## ZrAuGa2 (P4/mmm), Al substituting for Ga, 1 in 16
r2SCAN+SOC results
remark: doubtful: it includes the strain energy of another functional's geometry
energy of substitution: -0.14 eV

## tetragonal RhCoNiAl3 (P4mm), platinum-for-rhodium substitution, 1 in 4
SCAN+rVV10 results
remark: doubtful: it includes the strain energy of another functional's geometry
energy of substitution: 0.10 eV

## cubic Mg2GeO4 (Fd-3m), lead-for-magnesium substitution, 1 in 16
vdW-DF3-opt2 results
energy of substitution: 6.18 eV

## Mg2C3 (C2/m), N substituting for C (5-fold site), 1 in 36
DFT (LDA) results
remark: doubtful: it includes the strain energy of another functional's geometry
energy of substitution: -0.95 eV

## orthorhombic Ag2GeS3 (Cmc2_1), bismuth-for-germanium substitution, 1 in 6
SG4 results
remark: doubtful: it includes the strain energy of another functional's geometry
energy of substitution: 1.07 eV

## orthorhombic Ca2Pt3AlSi4 (C222), palladium-for-platinum substitution (4-fold site), 1 in 9
DFT-r2SCAN results
energy of substitution: 0.45 eV

## orthorhombic Y2Pt3PdGe4 (C222), nickel-for-platinum substitution (4-fold site), 1 in 9
DFT-PBEsol results
energy of substitution: 0.52 eV

## In2Al4N5As (P3m1), Cd substituting for In (site 1 of 2), 1 in 6
optB86b-vdW results
remark: doubtful: it includes the strain energy of another functional's geometry
energy of substitution: 0.37 eV

## tetragonal ScTiSi (P4/nmm), vanadium-for-titanium substitution, 1 in 8
SCAN results
remark: doubtful: it includes the strain energy of another functional's geometry
energy of substitution: 0.14 eV

## WGe2 (I4/mmm), Si substituting for Ge, 1 in 18
r2SCAN+SOC results
remark: doubtful: it includes the strain energy of another functional's geometry
energy of substitution: -0.52 eV

## super-Cmcm InSb, phosphorus-for-antimony substitution (6-fold site), 1 in 12
DFT-PBEsol results
energy of substitution: 0.28 eV

## orthorhombic Mg2SiO4 (Cmc2_1), ruthenium-for-silicon substitution, 1 in 6
WC results
remark: doubtful: it includes the strain energy of another functional's geometry
energy of substitution: 5.42 eV

## triclinic Pt5S4Se3Te3 (P1), chlorine-for-sulfur substitution (site 4 of 4), 1 in 8
DFT-r2SCAN results
remark: doubtful: it includes the strain energy of another functional's geometry
energy of substitution: -0.07 eV

## monazite-type CaSO4, tellurium-for-sulfur substitution, 1 in 4
DFT-r2SCAN results
energy of substitution: 3.83 eV

## tetragonal Ti2RhSi2 (P4/mbm), arsenic-for-silicon substitution, 1 in 12
DFT-HSE06 results
energy of substitution: 0.34 eV

## InGa5Sb6 (P2), Sn substituting for Ga (site 2 of 3), 1 in 10
DFT-r2SCAN results
remark: doubtful
energy of substitution: 0.95 eV

## stibnite Sb2S3 (Pnma), germanium-for-sulfur substitution (2-fold site), 1 in 24
vdW-DF-C09 results
remark: doubtful: it includes the strain energy of another functional's geometry
energy of substitution: 1.92 eV

## layered perovskite Sr2RuO4 (I4/mmm), Sc substituting for Sr, 1 in 10
vdW-DF3-opt1 results
remark: doubtful: it includes the strain energy of another functional's geometry
energy of substitution: -0.37 eV

## rhombohedral ZnGeSn2O6 (R3), aluminum-for-germanium substitution, 1 in 4
DFT-HSE06 results
remark: doubtful: it includes the strain energy of another functional's geometry
energy of substitution: -4.61 eV

## tetragonal Cs2AsBr5 (I4mm), potassium-for-cesium substitution, 1 in 8
r2SCAN+SOC results
remark: doubtful: it includes the strain energy of another functional's geometry
energy of substitution: 0.39 eV

## trigonal Pt2Al3 (P-3m1), zinc-for-aluminum substitution (11-fold site), 1 in 27
r2SCAN+rVV10 results
remark: doubtful
energy of substitution: 0.90 eV

## monoclinic Pb8S6SeTe (P2/m), bismuth-for-lead substitution (site 3 of 4), 1 in 16
MACE-MPA-0 (machine-learned potential) results
energy of substitution: 0.57 eV

## cubic Ir7Co (Fm-3m), rhodium-for-cobalt substitution, 1 in 4
MACE-MPA-0 (machine-learned potential) results
energy of substitution: -0.18 eV

## Pt6Pd4Si5 (C2), Ir substituting for Pt (site 5 of 6), 1 in 12
BEEF-vdW results
remark: doubtful: it includes the strain energy of another functional's geometry
energy of substitution: -0.06 eV